First-principles data

[DFT-r2SCAN] Ba2YNbO6 (Fm-3m, #225), under biaxial strain of +2.4% in the (001) plane: volumetric mass density = 5.849 g/cm³, average nearest-neighbour interatomic distance = 2.228 Å, shortest Y nearest-neighbour distance = 2.205 Å, distance from Y to its farthest first-shell neighbor = 2.300 Å, lattice strain Δd/d0 of the (001) planes = -1.143 %; vs measured: unstrained Ba2YNbO6 (Fm-3m): density = 6.11 g/cm³
[rev-vdW-DF2] PdCrSe4 (P2/m, #10), (010)-layered antiferromagnetic order: volumetric mass density = 6.541 g/cm³, average nearest-neighbour interatomic distance = 2.489 Å
[DFT-HSE06] KBaHgBi (F-43m): volumetric mass density = 6.458 g/cm³, average nearest-neighbour interatomic distance = 3.658 Å, lattice constant a = 8.447 Å, mean distance d_avg of the 8 nearest atoms from the K site = 3.658 Å
[DFT-PBEsol] Hg7Cu (Cmmm, #65): volumetric mass density = 14.32 g/cm³, lattice constant a = 8.041 Å, b-axis lattice constant = 14.62 Å, c-axis length = 2.895 Å, mean distance d_avg of the 12 nearest atoms from the Hg site = 3.159 Å